* CdHgTe2 (P3m1), (11-20) surface, 9.2 Å film: DFT (r2SCAN) surface energy per unit area 0.2 J m⁻²
* tetragonal ordered Ta₀.₅Nb₀.₅C (P4/mmm), Hf replacing Nb, 1 in 8: DFT (PBEsol) substitutional energy -0.9 eV
* rhombohedral intermetallic Li₂RhPtGa₄ (R3̄m), neutral antisite Rh on the Li sublattice, 32-atom cell, from the pure elements: r2SCAN+rVV10 E_form -0.2 eV
* ordered NiGe₀.₅Si₀.₅, thin film exposing the (100) face, about 9 Å thick, with V for the outermost Ge: DFT (PBEsol) net magnetization 0.3 μB per atom
* tetragonal lithium iron phosphide (LiFeP) (P4/nmm), Cr replacing Fe, 12.5% Cr: DFT (LDA) average DOS within approximately ±0.4 eV of the Fermi level 0.588 states/eV per atom, electron spin polarization in an energy window around EF -13.06 %, total spin moment ms of the cell 1.857 μB, highest spin magnetic moment among all atomic sites 0.722 μB
* AgAl6 (C2/m), neutral Al vacancy (next to 3 Ag and 9 Al), 28-atom cell, Al-rich: PET-OMat-S (machine-learned potential) E_form 0.3 eV
* orthorhombic Al₂GaP₂N (100) surface (Imm2), 3.6 Å film: DFT (LDA) CBM depth below vacuum 4.4 eV
* rhombohedral tantalum vanadium molybdenum oxide (TaV₂MoO₆) (R3): DFT (r2SCAN) (remark: doubtful: the run may have ended in a false, metastable or unconverged electronic or spin state) atomic volume 11 A^3/atom
* monoclinic cobalt nickel bromide (CoNiBr₄) (C2/m), free-standing 2D crystal, 1 layer: DFT (PBE) net magnetization 0.8 μB per atom
* rhombohedral scandium bismuth aluminum oxide (ScBi₂AlO₆) (R3), neutral Al vacancy defect, 40-atom cell: r2SCANh calculated maximum gap around the Fermi energy 2.491 eV, calculated energy separation between the highest filled and lowest empty states 0.000 eV, highest spin magnetic moment among all atomic sites 0.057 μB
* TaNb3AsP3 (Pmm2): DFT (PBE) (remark: doubtful: the average over energy may be far from the value at the Fermi level itself, and can even change the other way) average DOS within approximately ±0.4 eV of the Fermi level 0.262 states/eV per atom
* Ta6CN2 (P-31m), S substituting for N, 1 in 6: DFT (PBE) unit cell dimension a 5.409 Å, unit-cell edge length c 4.983 Å, ⟨d⟩ from the doped site to its 6 NNs 2.333 Å, relative change in mean atomic volume 3.117 %
* monoclinic Bi₂Sb₂Se₃Te₃ (C2/m): DFT (PBEsol) formation energy per atom -0.2 eV per atom
* monoclinic ordered GeS₀.₅Se₀.₅ (P2₁/m): DFT (LDA) (remark: doubtful: it includes the strain energy of another functional's geometry) formation energy per atom -0.2 eV per atom
* tetragonal intermetallic FeSn₂ (101) surface (I4/mcm), 10.2 Å film: WC (remark: not the ground state) net magnetization 0.6 μB per atom
* tetragonal intermetallic Fe₂Co₃ (I4/mmm): MACE-MPA-0 (machine-learned potential) atomic volume 12 A^3/atom
* cubic lanthanum yttrium aluminum oxide (La₃YAl₄O₁₂) (Im3̄m): DFT (PBE) maximum zone-centre vibrational frequency of the computational cell 735.9 cm-1
* Ga2Al2SbAs3 (C2), Si substituting for Al (next to 4 As), 1 in 12: DFT (PBEsol) calculated energy separation between the highest filled and lowest empty states 0.000 eV
* Bi2AlGaO6 (R3): DFT (PBE) atomic volume 12 A^3/atom
* rhombohedral HgCdSeTe (112̄0) surface (R3m), 6.8 Å film: DFT (PBE) calculated band gap Eg 1.0 eV
* trigonal hafnium zirconium nitride (HfZr₂N₃) (P3̄m1), C replacing N (next to 6 Zr), 8.33% C: DFT (r2SCAN) average DOS within approximately ±0.4 eV of the Fermi level 0.290 states/eV per atom
* full-Heusler AlCo₂Cr (110) surface, 8.0 Å film: DFT (PBEsol) (remark: doubtful) net magnetization 0.4 μB per atom
* trigonal BiAl₃AsSb (112̄0) surface (P3m1), 4.3 Å film: DFT (LDA) CBM depth below vacuum 3.9 eV
* monoclinic GaInSeTe (Cm), free-standing 2D crystal, 2 layers: HSE06@PBE CBM depth below vacuum 4.0 eV